First-principles data

compound	symmetry	method	result
SrCuF4	I4/mcm	DFT (r2SCAN)	strontium phonon band centre 150 cm^-1; copper phonon band centre 216 cm^-1; fluorine phonon band centre 278 cm^-1
FeMo$_2$O$_8$(O$_2$)	#2	r²SCAN+rVV10	iron phonon band centre 241 cm^-1; molybdenum phonon band centre 264 cm^-1; oxygen phonon band centre 425 cm^-1
lithium strontium gallium nitride LiSrGaN$_2$	#12	DFT (r2SCAN)	lithium phonon band centre 444 cm^-1; strontium phonon band centre 131 cm^-1; gallium phonon band centre 224 cm^-1; nitrogen phonon band centre 443 cm^-1
Na$_2$BSO$_4$F$_3$	#2	DFT (r2SCAN)	sodium phonon band centre 177 cm^-1; boron phonon band centre 890 cm^-1; sulfur phonon band centre 689 cm^-1; oxygen phonon band centre 526 cm^-1; fluorine phonon band centre 360 cm^-1
Tm$_2$Ni$_2$Al intermetallic	#71	DFT (r2SCAN)	thulium phonon band centre 94 cm^-1; nickel phonon band centre 147 cm^-1; aluminum phonon band centre 265 cm^-1
Sb$_2$OSe$_2$	#12	r²SCAN+rVV10	antimony phonon band centre 119 cm^-1; oxygen phonon band centre 403 cm^-1; selenium phonon band centre 129 cm^-1
ZnRh2Te4	Fd-3m	r²SCAN+rVV10	zinc phonon band centre 129 cm^-1; rhodium phonon band centre 179 cm^-1; tellurium phonon band centre 134 cm^-1
cesium silver fluoride Cs$_2$AgF$_4$	#64	DFT (r2SCAN)	cesium phonon band centre 63 cm^-1; silver phonon band centre 151 cm^-1; fluorine phonon band centre 205 cm^-1
ScSbO$_4$	#14	DFT (r2SCAN)	scandium phonon band centre 271 cm^-1; antimony phonon band centre 241 cm^-1; oxygen phonon band centre 463 cm^-1
Gd2Hf2O7	C2/m	DFT (r2SCAN)	gadolinium phonon band centre 142 cm^-1; hafnium phonon band centre 174 cm^-1; oxygen phonon band centre 412 cm^-1
ZnAlON	#29	DFT (r2SCAN)	zinc phonon band centre 185 cm^-1; aluminum phonon band centre 443 cm^-1; oxygen phonon band centre 460 cm^-1; nitrogen phonon band centre 620 cm^-1
yttrium rhodium silicide Y$_2$RhSi$_2$	#12	DFT (r2SCAN)	yttrium phonon band centre 146 cm^-1; rhodium phonon band centre 145 cm^-1; silicon phonon band centre 277 cm^-1
yttrium platinum nitride Y$_2$PtN$_2$	#139	DFT (r2SCAN)	⟨ω$_{ph}$⟩ 280 cm^-1; T$_D$ derived from the average phonon frequency 537 K; maximum phonon gap 25 cm^-1; energy of zero-point lattice vibrations 52.0 meV atom⁻¹; gravimetric heat capacity at constant volume (298 K) 0.260 kJ/(kg K)
HfS	I41md	DFT (r2SCAN)	⟨ω$_{ph}$⟩ 228 cm^-1; T$_D$ derived from the average phonon frequency 438 K; maximum phonon gap 111 cm^-1; energy of zero-point lattice vibrations 42.5 meV atom⁻¹; gravimetric heat capacity at constant volume (298 K) 0.211 kJ/(kg K)
lutetium gallium oxide LuGaO$_3$	#185	DFT (r2SCAN)	lutetium phonon band centre 143 cm^-1; gallium phonon band centre 238 cm^-1; oxygen phonon band centre 452 cm^-1
FeGaIrO6	P-31c	r²SCAN+U	⟨ω$_{ph}$⟩ 381 cm^-1; T$_D$ derived from the average phonon frequency 731 K; maximum phonon gap 25 cm^-1; energy of zero-point lattice vibrations 70.9 meV atom⁻¹; gravimetric heat capacity at constant volume (298 K) 0.403 kJ/(kg K)